According to r²SCAN, D019 WIr3 (space group P63/mmc) has an E_form of -0.4 eV per atom. At the r²SCAN level, a randomly substituted solid solution of La0.2Ca0.8Mg2Ni9 (space group R-3m, No. 166) shows an E_form of -0.1 eV per atom. According to r2SCAN+rVV10, a randomly substituted solid solution of Ge(Se0.25S0.75)2 (space group Fdd2, No. 43) has an E_form of -0.4 eV per atom. According to r²SCAN, a random alloy of CuRh2S2Se2 (space group Fd-3m) has an E_form of -0.5 eV per atom. According to r2SCAN+rVV10, In3BiTe (space group P21/m, No. 11) has an E_form of -0.1 eV per atom. At the r2SCAN+rVV10 level, a randomly substituted solid solution of Zn0.857Pb0.143Te (space group F-43m, No. 216) (remark: The cell didn't keep the structure that is given, since its atoms moved up to 1.4 Å from their sites, so its values are those of a distorted form) shows an E_form of -0.5 eV per atom. At the r²SCAN level, a random alloy of Zr0.875Ti0.125O2 (space group P21/c) shows an E_form of -3.7 eV per atom. At the r2SCAN+rVV10 level, NiMnS4 (space group C2/m) shows an E_form of -0.5 eV per atom. According to r²SCAN, a randomly substituted solid solution of Ba2Sn0.611Zr0.389O4 (space group I4/mmm, No. 139) has an E_form of -2.9 eV per atom. At the r²SCAN level, Pt5CdAs (space group P4/mmm, No. 123) shows an E_form of -0.3 eV per atom. At the r²SCAN level, TiNb4S8 (space group P63/mmc, No. 194) shows an E_form of -1.4 eV per atom. At the r²SCAN level, Ti3Se4 (space group P63/m, No. 176) shows an E_form of -1.4 eV per atom.